DFT results

When near-interface oxygen vacancy in a-Al2O3/a-InGaZnO4 (1.2 Å into the amorphous Al2O3 from interface 1, total charge +2, reaction: H in the O vacancy + H on a nearby anion → the vacancy + H2) is calculated with HSE06 (remark: one path at one site in one model; may include a change elsewhere in the stack; not checked against measurements), the forward barrier is 1.15 eV, the reverse barrier is 0.08 eV and the reaction energy (final less initial state) is 1.07 eV.